Compound; Symmetry; Case; Functional; Result
CaSr3S4; P4/mmm; -; evGW@r2SCAN; calculated band gap 4.88 eV
barium cadmium oxide BaCdO2; R-3m, rhombohedral; -; PBE0; calculated smallest direct gap 4.291 eV
TiAu5; Cmmm; at 20 GPa; DFT-PBEsol; lowest optical phonon at the zone centre (negative if imaginary) 79.61 cm⁻¹
cesium magnesium hydride Cs2MgH4; I4/mmm, tetragonal; -; DFT-PBEsol; energy of formation -0.29 eV per atom